DFT results

According to SevenNet-l3i5 (machine-learned potential), In2LaBO6 (R32, #155) has an E_f of -1.93 eV/atom. According to PW91, Al2PSb (R3m, #160) has an E_f of -0.35 eV/atom. At the PET-OMat-S (machine-learned potential) level, ZnSr2P2 (Ibam, #72) shows an E_f of -0.94 eV/atom. At the PET-OMat-S (machine-learned potential) level, CoFe (R-3m) (started as R-3m) shows an E_f of 0.07 eV/atom. According to LDA, WTiS3Se (P3m1) has an E_f of -1.06 eV/atom. According to MACE-MPA-0 (machine-learned potential), Nd2O2Se (P-3m1) has an E_f of -3.12 eV/atom. According to BLYP, GaAlSr (P-6m2, #187) (remark: doubtful: it includes the strain energy of another functional's geometry) has an E_f of -0.48 eV/atom. At the PET-MAD-S 1.6 (machine-learned potential) level, CsCl-type RhMg (Pm-3m, #221) shows an E_f of -0.48 eV/atom. According to GGA-PBEsol, MoWNbC3 (P-6m2, #187) (P-6m2 site ordering, fraction of unlike pairs = 14%) has an E_f of -0.23 eV/atom. According to GGA-PBE, NbLiBr6 (R-3, #148) has an E_f of -1.24 eV/atom. According to revPBE, CuNaSe (P4/nmm, #129) has an E_f of -0.62 eV/atom. According to LDA, Ga2BN2Sb (P3m1, #156) has an E_f of -0.19 eV/atom. According to r²SCAN, Al12MoWTa2 (Pmmm, #47) (remark: doubtful: it includes the strain energy of another functional's geometry) has an E_f of -0.30 eV/atom. At the MACE-MPA-0 (machine-learned potential) level, SnVS4 (P3m1, #156) (remark: doubtful: it includes the strain energy of another functional's geometry) shows an E_f of -0.50 eV/atom. At the GGA-PBEsol level, ZnMg3Se4 (P-43m, #215) shows an E_f of -1.07 eV/atom. According to PBE+U, EuCuP2 (Pnma) has an E_f of -0.63 eV/atom.